a free-standing (111) film of 5 cation layers cut from polar orthorhombic (Pca21) ZrO2 (polar axis c, with 2 H2O taken up on each face and 1 × (H⁺ taken off on the positive face and H⁺ added on the negative face) per 46 Å² cell) was studied in PBEsol on r²SCAN+rVV10 geometries (remark: not checked against measurements), where its surface energy per unit area (mean of both faces, relative to the crystal and free H2O at 0 K) equals 0.28 J m⁻², its energy with respect to the bulk monoclinic (P21/c) phase and isolated H2O at 0 K equals 133.5 meV per cation, its energy of the parent bulk crystal relative to the bulk monoclinic (P21/c) phase equals 52.3 meV per cation and its reaction energy ΔE_rxn for H2O uptake (per cell, bare-film reference, negative if downhill) equals -5.751 eV.
Within r²SCAN on r²SCAN+rVV10 geometries, a free-standing (111) film of 5 cation layers cut from monoclinic (P21/c) Hf0.5Zr0.5O2 (Hf and Zr in alternate planes, bare) (remark: not checked against measurements) is found to have a surface energy per unit area (mean of both faces) of 1.41 J m⁻², an energy difference E − E_m (m: bulk monoclinic P21/c phase) of 431.2 meV per cation and an abs. face-to-face vacuum-level offset of 0.01 eV.
a freestanding HfO2 membrane with (010) faces and 3 cation layers, derived from the monoclinic P21/c polymorph (pristine surface) was studied in r²SCAN on r²SCAN+rVV10 geometries (remark: not checked against measurements; it may have no barrier to the lower form; only metastable), where its surface energy per unit area (mean of both faces) equals 2.29 J m⁻², its energy difference E − E_m (m: bulk monoclinic P21/c phase) equals 1252.5 meV per cation and its abs. face-to-face vacuum-level offset equals 0.00 eV.